Calculations on the (221) surface of Cu3GeS4 in P-43m with r2SCAN+rVV10 yield an E_surf of 0.48 J/m^2.

With r²SCAN, we obtain for the (10-11) surface of Y3CuSnS7 in P63 (remark: may be polar) an E_surf of 0.66 J/m^2.

With r²SCAN, we obtain for the (001) face of Mg31 O32 Zn1 in P4/mmm, No. 123 an E_surf of 0.96 J/m^2.

With r²SCAN, we obtain for the (110) face of Al2 Be1 P4 Si1 in I4̄, No. 82 (remark: may be polar) an E_surf of 1.17 J/m^2.

Calculations on the (110) surface of Rh3In3Ge4 in Im-3m with r²SCAN yield an E_surf of 1.08 J/m^2.

With r2SCAN+rVV10, we obtain for the (101) face of Cu1 Ga1 Hg2 Mg1 Te5 in C222₁, No. 20 an E_surf of 0.38 J/m^2.

Calculations on the (100) face of Ag1 Ga1 P4 Si2 in I4̄, No. 82 with r²SCAN yield an E_surf of 1.03 J/m^2.

Calculations on the (011̄3) face of S1 Se3 W2 in P3m1, No. 156 with r2SCAN+rVV10 (remark: may be polar) yield an E_surf of 1.22 J/m^2.

With r²SCAN, we obtain for the (110) surface of A15 Mo3Ge in Pm-3n an E_surf of 2.48 J/m^2.

With r²SCAN, we obtain for the (11-20) surface of Sc2O3 in R-3c an E_surf of 1.67 J/m^2.

Calculations on the (123̄2) face of N7 Pr3 Th4 in R3, No. 146 with r²SCAN yield an E_surf of 1.13 J/m^2.

With r2SCAN+rVV10, we obtain for the (0001) surface of BaBi2O6 in P-31m (remark: perhaps lowered by a distortion) an E_surf of 1.59 J/m^2.

With GGA-PBEsol, we obtain for the (010) face of Al1 Ca1 Li1 Mg1 S4 in Pc, No. 7 an E_surf of 0.30 J/m^2.

With r²SCAN, we obtain for the (111) face of Cu1 Pd2 Sn1 in P4/mmm, No. 123 an E_surf of 1.02 J/m^2.

Calculations on the (310) surface of ZrNb8 in I4/mmm with r²SCAN yield an E_surf of 2.20 J/m^2.

With r²SCAN, we obtain for the (21̄1̄1) face of N8 Th6 Y3 in P3̄1m, No. 162 an E_surf of 1.23 J/m^2.